{"compound": "amorphous ternary oxide containing indium and gallium in a mole ratio of 3 to 1", "system": "In atom (neighbours O at 2.08, 2.12, 2.23, 2.26, 2.27 and 2.31 Å; nearest metal In at 3.21 Å; 5.44 Å from the defect) at an O vacancy (charge +1; the missing O was bonded to 3 In and 1 Ga; nearest metals In at 2.1 Å, In at 2.1 Å, Ga at 2.4 Å, In at 2.6 Å and In at 3.6 Å)", "method": "r²SCAN", "remark": "not checked against measurements; a learned potential made the glass; it may ionize in a larger cell; this method's Ga and In couplings were 30 to 70% too small in two measured radicals; the isotropic part lacks core polarization; this form is never the stable one in HSE06", "A_iso(¹¹⁵In) [MHz]": 91.3, "smallest-magnitude principal value of the ¹¹⁵In hyperfine tensor [MHz]": 89.8, "¹¹⁵In hyperfine interaction along the principal axis of second-strongest coupling [MHz]": 90.0, "¹¹⁵In HFCC (largest-magnitude principal component) [MHz]": 94.1}
{"compound": "amorphous 1:1:4 indium-gallium-zinc oxide", "system": "In atom (neighbours O at 2.13, 2.22, 2.22 and 2.25 Å; H at 1.95 Å; nearest metal Zn at 3.15 Å; 1.95 Å from the defect) at an O vacancy holding one H (charge 0; as H on metal; the missing O was bonded to 2 In and 2 Zn; nearest metals In at 1.9 Å, In at 2.2 Å, Zn at 2.3 Å, Zn at 2.5 Å and In at 3.5 Å)", "method": "LAK on r2SCAN geometries", "remark": "not checked against measurements; a learned potential made the glass; it may ionize in a larger cell; the isotropic part lacks core polarization; this form is never the stable one in HSE06", "A_iso(¹¹⁵In) [MHz]": 945, "smallest-magnitude principal value of the ¹¹⁵In hyperfine tensor [MHz]": 890, "¹¹⁵In hyperfine interaction along the principal axis of second-strongest coupling [MHz]": 891, "¹¹⁵In HFCC (largest-magnitude principal component) [MHz]": 1054}